| formula | system | method | remark | result |
|---|---|---|---|---|
| amorphous mixed oxide of indium, gallium and zinc in the atomic proportions 5:1:6 | O atom (bonded to 1 Ga and 2 Zn; 3.08 Å from the defect) at interstitial H (charge +1; as a hydroxyl; nearest metals Zn at 2.4 Å, Ga at 2.5 Å, In at 2.7 Å, In at 2.7 Å and In at 3.0 Å) | DFT-r2SCAN | such values missed their lab check; a learned potential made the glass; includes a lasting rearrangement of the glass | quadrupole coupling C_Q of ¹⁷O 4.60 MHz; field-gradient asymmetry η 0.25 |
| amorphous In-Ga oxide (In:Ga = 1:5) | O atom (bonded to 3 Ga; 2.77 Å from the defect) at an O vacancy holding two H (charge +2; as one H on metal and a hydroxyl; the missing O was bonded to 1 In and 2 Ga; nearest metals Ga at 1.8 Å, Ga at 1.9 Å, In at 2.5 Å, Ga at 3.2 Å and Ga at 3.6 Å) | DFT-r2SCAN | such values missed their lab check; a learned potential made the glass | quadrupole coupling C_Q of ¹⁷O 5.62 MHz; field-gradient asymmetry η 0.64 |
| amorphous mixed oxide of indium, gallium and zinc in the atomic proportions 10:1:1 | O atom (bonded to 4 In; 3.40 Å from the defect) at interstitial H (charge -1; as H on metal; nearest metals In at 1.8 Å, In at 2.8 Å, Zn at 2.9 Å, Ga at 3.2 Å and In at 3.2 Å) | LAK on r2SCAN geometries | such values missed their lab check; a learned potential made the glass; usually not the lowest form at this charge; includes a lasting rearrangement of the glass | quadrupole coupling C_Q of ¹⁷O -2.67 MHz |
| amorphous In₂O₃ (a-In₂O₃) | O atom (bonded to 4 In at 2.07 to 2.30 Å) (the lower in coupling of 2 such), quenched sample no. 5, free of defects | LAK on r2SCAN geometries | such values missed their lab check; a learned potential made the glass | quadrupole coupling C_Q of ¹⁷O -2.90 MHz |